Calculations on the band of the Si-O stretch of O bonded to Si and Sn (mixed with the Sn-O stretch of O bonded to Si and Sn; one mode per cell) at the reacting site after the step O-SiMe3* + Sn(NMe2)4 → O-Sn(NMe2)3* + SiMe3(NMe2) (earlier: SiMe3(NMe2) binds at O-H and loses NMe2 as HNMe2) on (101)-oriented alpha-cristobalite SiO2 with 4.9 Q3 Si-OH surface sites per nm² (computational cell 1.6 nm² in area) with GGA-PBEsol (remark: not checked against measurements; the product may have lower forms) yield a surface-normal component of the infrared intensity per cell of 210 km/mol.